Simulation summary

Compound, Symmetry, Case, Theory, Remark, Result
ferroelectric LiTaO3, R3c, "(11-20) surface, 7.7 Å film", DFT (r2SCAN), -, surface formation energy 1.54 J/m2
TiNbRu4Al2, P4/mmm, -, SCAN, doubtful, density of states within about 0.4 eV of the Fermi energy 0.447 states/eV per atom